| compound | space group | case | method | remark | result |
|---|---|---|---|---|---|
| Sc2Mg2Ru | I4/mmm | (001) surface | r2SCAN+rVV10 | - | surface energy per unit area 0.89 J/m2 |
| orthorhombic praseodymium gallate | - | (100) face | r²SCAN | - | surface energy per unit area 1.48 J/m2 |
| Gd2NH3 | Pn-3m | - | HSE06 | - | calculated lowest direct bandgap 0.63 eV; calculated band gap with SOC 0.56 eV; density 7.10 g/cm³; signed distance to the hull of all other phases (positive above) 147 meV/atom |
| C1 Fe2 Sc1 Si1 | Cmcm | - | r²SCAN | - | bulk modulus B0 154 GPa |
| Ba3 Fe1 N3 | P6_3/m | - | r²SCAN | - | E_form -0.74 eV atom⁻¹ |
| CrCo2 | P63/mmc | - | revTPSS | - | cell volume per atom 10.4 Å³/atom |
| Au2 Ba1 Ge1 Se4 | I222 | - | an optimally tuned hybrid (PBE-based) | - | tuned short-range exact-exchange admixture 30.4 %; quadratic spread of the Wannier function used to tune the functional 2.55 Å² |
| γ-dicalcium silicate | - | - | HSE06 | - | calculated lowest direct bandgap 6.06 eV |
| La5ON4 | I4/m | - | PBEsol | - | cell volume per atom 17.8 Å³/atom |
| Al2 Cl7 In1 | C2 | - | r²SCAN | - | E_form -1.64 eV atom⁻¹ |
| Mg4 Mn1 N1 O4 | I4/mmm | - | r2SCAN+rVV10 | - | density 4.14 g/cm³; signed distance to the hull of all other phases (positive above) 51 meV/atom; atomisation energy per atom 5.20 eV atom⁻¹; density of states at the Fermi level 0.11 per eV per atom |
| Nb1 Pd1 | Pnma | - | LDA | - | modulus of elasticity in shear 71 GPa; Young's modulus E 192 GPa |
| Tc1 V2 | P-3m1 | - | r²SCAN | - | cell volume per atom 13.4 Å³/atom |
| B3 zinc oxide | - | (110) face | r²SCAN | - | surface energy per unit area 1.15 J/m2 |
| NbOsSb | Pnma | - | HSE06 | - | calculated band gap Eg 0.00 eV |
| Al2 Cu2 S3 Se1 | C2 | - | r²SCAN | - | modulus of elasticity in shear 37 GPa; Young's modulus E 96 GPa |
| As2 Ba3 In1 K1 Te2 | P2/m | - | r2SCAN+rVV10 | - | cell volume per atom 37.2 Å³/atom |
| SrCa2Te2I2 | R-3m | - | HSE06 | - | calculated lowest direct bandgap 3.76 eV |
| Si1 Ta2 Te4 | P2_1/c | - | QSGW | - | Eg^dir (QSGW) 0.66 eV |
| Hf7 O16 Te1 | P2_1 | - | r²SCAN | - | net magnetization 0.00 μB/atom |
| As4 Ga1 In3 Te4 Zn4 | P1 | (-111) face | r2SCAN+rVV10 | - | surface energy per unit area 0.65 J/m2 |
| Hf1 N2 Sc1 | P4/nmm | - | r²SCAN | - | E_form -2.07 eV atom⁻¹ |
| CdAs4 | P21/c | - | r²SCAN | - | E_form -0.08 eV atom⁻¹ |
| Ba2 Mg1 Mo1 O6 | Fm-3m | - | HSE06 | - | K_HSE06 133 GPa; shear modulus calculated with the HSE06 hybrid functional 80 GPa; modulus of elasticity (HSE06) 200 GPa |
| Cs1 Sb1 Sc2 Te2 | P-3m1 | - | r²SCAN | - | cell volume per atom 32.3 Å³/atom |
| Br8 Cd1 Pb2 Zn1 | I-4 | - | HSE06 | - | calculated band gap Eg 4.21 eV |
| Ag1 Ge4 Lu7 O20 | P-1 | - | r²SCAN | - | calculated band gap Eg 0.77 eV |
| B6 Mn1 Sc2 | Pbam | - | r²SCAN | - | density 4.24 g/cm³; signed distance to the hull of all other phases (positive above) -22 meV/atom; atomisation energy per atom 6.16 eV atom⁻¹; density of states at the Fermi level 0.14 per eV per atom |
| Al4 C3 N1 Sm1 | C2/m | - | revTPSS | 4f levels left out | calculated lowest direct bandgap 0.80 eV |
| mercury indium sulfide | R3m | (02-21) face | r2SCAN+rVV10 | - | surface energy per unit area 0.53 J/m2 |
| Ga1 W1 | P4/nmm | - | r²SCAN | - | cell volume per atom 15.5 Å³/atom |
| As1 Cd1 In1 Te1 | R3m | - | r2SCAN+rVV10 | - | E_form -0.40 eV atom⁻¹ |